With r2SCAN+U, we obtain for Ca3Mn2Ir2O12 in P1 a bulk modulus B of 139 GPa. With r²SCAN, we obtain for YMg11Pd in C2/m, No. 12 a Drude plasma energy ħΩ_p of 4.53 eV, a root mean square (RMS) electron velocity on the Fermi surface of 5.90 ×10⁵ m/s, a ρ_0 × λ of 15.5 ×10⁻¹⁶ Ω m², a minimum unscreened plasma frequency of 4.41 eV, a maximum Drude plasma frequency of 4.77 eV and a ρλ product along the best axis of 15.0 ×10⁻¹⁶ Ω m².